Q: What does HISS give for W$_{4}$Ta (space group R$\bar{3}$m, #166)?
A: The theoretical band gap is 0.00 eV.